{"formula": "Fe2Pd8Al", "sg": "C2/m", "case": "(100) surface, 13.2 Å film", "xc": "HSE06 hybrid DFT", "magnetic moment per atom [μB per atom]": 0.76}
{"formula": "Ti2V2O7(010) surface", "sg": "C2/m", "case": "8.6 Å film", "xc": "r2SCAN meta-GGA", "magnetic moment per atom [μB per atom]": 0.36}